Simulation summary

Q: What does DFT-LDA give for an ultrathin sheet of In3Ga3Se4Te2 (Cm) (1 layer) (remark: doubtful)?
A: The E_vac − E_VBM is 5.5 eV.